Calculated properties

AcCmZr2O7 (space group Imma, orthorhombic) by HSE → theoretical least direct gap 4.96 eV, theoretical band gap with spin-orbit coupling 4.44 eV
CsTl2TmCl6 (space group R3, rhombohedral) by r²SCAN+rVV10 (remark: 4f levels left out) → theoretical least direct gap 4.76 eV
AcNiRuO6 (space group P312, trigonal) by HSE → theoretical least direct gap 2.25 eV
CaGeS2 (space group Pmn21, orthorhombic) by HSE → theoretical least direct gap 1.58 eV, theoretical band gap with spin-orbit coupling 1.55 eV
FrYbTe2 (space group R-3m, rhombohedral) by HSE → theoretical least direct gap 0.81 eV
Cs2KFeCl6 (space group Fm-3m) by r²SCAN+U+rVV10 → theoretical least direct gap 2.56 eV
Mn4(P4O13)(PO4)(P2O7) (space group P-1) by HSE → theoretical least direct gap 2.19 eV
BaZrSiO5 (space group C2/c, monoclinic) by HSE → theoretical least direct gap 5.85 eV, theoretical band gap with spin-orbit coupling 5.64 eV
Ca2SnBr6 (space group P-31m, trigonal) by HSE → theoretical least direct gap 3.88 eV, theoretical band gap with spin-orbit coupling 3.79 eV, theoretical least direct gap with spin-orbit coupling 3.79 eV
Fr3EuF6 (space group R-3m) by HSE → theoretical least direct gap 5.11 eV
Rb2EuP4O12 (space group I-4, tetragonal) by HSE → theoretical least direct gap 2.89 eV
Al2TiBr8 (space group C2/c) by HSE → theoretical least direct gap 3.03 eV